Simulation summary

formula & system & theory & result \\
\hline
fourth transition state in the aqueous cleavage of the Si-Si bond of SiH2(OH)-SiH3 (a cluster model of silicon) by HF2⁻ with NH4⁺ & 3 further explicit waters, etchant at 1 mol/L, its parts already together, associative path; at this point: H transfer & ωB97M-V/SMD//B3LYP-D4 & IAO charge on the central Si atom 1.44 e; intrinsic atomic orbital (IAO) charge of the departing silicon -0.08 e \\
third transition state in the aqueous cleavage of the Si-Si bond of Si(OH)3-Si(GeH3)3 (a cluster model of SiGe) by HF & 3 further explicit waters, etchant at 1 mol/L, associative path; at this point: 3 H transfers & ωB97M-V/SMD//B3LYP-D4 & IAO charge on the central Si atom 1.99 e; intrinsic atomic orbital (IAO) charge of the departing silicon -0.22 e \\
the second intermediate in the aqueous cleavage of the Si-Si bond of Si(OH)F-Si on an edge of a ten-atom cage cut from silicon and capped with H, as on a (100) face (a cluster model of silicon) by OH⁻ with N(CH3)4⁺ & 3 further explicit waters, etchant at 1 mol/L, its parts already together, associative path; at this point: with the bond broken and a new group on the center & ωB97M-V/SMD//B3LYP-D4 & IAO charge on the central Si atom 1.59 e; intrinsic atomic orbital (IAO) charge of the departing silicon -0.41 e \\
second intermediate in the aqueous cleavage of the Si-Si bond of SiF$_3$-SiH$_2$F (a cluster model of silicon) by OH⁻ & 3 further explicit waters, etchant at 1 mol/L, associative path; at this point: with the bond broken and a new group on the center & ωB97M-V/SMD//B3LYP-D4 & IAO charge on the central Si atom 2.12 e; intrinsic atomic orbital (IAO) charge of the departing silicon 0.23 e; Si-O WBO (newly formed bond) 0.90 \\
the second intermediate in the aqueous cleavage of the Si-C bond of Si(OH)3-CH3 (a cluster model of a low-k organosilicate) by acid hydrolysis with H3O⁺ & 4 further explicit waters, etchant at 1 mol/L, dissociative path; at this point: with the bond broken and nothing in its place & ωB97M-V/SMD//B3LYP-D4 & IAO charge on the central Si atom 1.93 e; intrinsic atomic orbital (IAO) charge of the departing carbon -0.68 e \\
second intermediate in the aqueous cleavage of the Si-Ge bond of Si(OH)2-Ge on an edge of a ten-atom cage cut from silicon and capped with H, as on a (100) face, with Si elsewhere (a cluster model of SiGe) by F⁻ & 3 further explicit waters, etchant at 1 mol/L, associative path; at this point: with the bond broken and a new group on the center & ωB97M-V/SMD//B3LYP-D4 & IAO charge on the central Si atom 1.62 e; intrinsic atomic orbital (IAO) charge of the departing germanium -0.48 e; Si-F WBO (newly formed bond) 0.60 \\
second intermediate in the aqueous cleavage of the Si-P bond of SiH2(OH)-PH2 (a cluster model of phosphorus-doped silicon) by F⁻ with NH4⁺ & 3 further explicit waters, etchant at 1 mol/L, its parts already together, associative path; at this point: with the bond broken and a new group on the center & ωB97M-V/SMD//B3LYP-D4 & IAO charge on the central Si atom 1.44 e; intrinsic atomic orbital (IAO) charge of the departing phosphorus -0.57 e; Si-F WBO (newly formed bond) 0.60 \\